| formula | space group | case | theory | remark | mass-weighted atomic displacement between the relaxed -2 and -3 charge states [amu^½ Å] | largest single-atom relaxation between charge states -2 and -3 [Å] |
|---|---|---|---|---|---|---|
| alpha-alumina | #167 | C$_\text{Al}$-v$_\text{O}$ complex, net spin moment: 1 μB for charge -2, 0 μB for charge -3, metastable defect configuration for charge -2 | r2SCAN | it has rearranged away from the named sites; the same atoms are lower as another defect; one charge is never the lowest (negative U); a lower electronic state was found | 7.96 | 1.15 |